* NiPt2Zr3 (P2_1/m): r²SCAN+rVV10 E_form -0.93 eV/atom
* Ti2Si (I4/mcm): r2SCAN E_form -0.72 eV/atom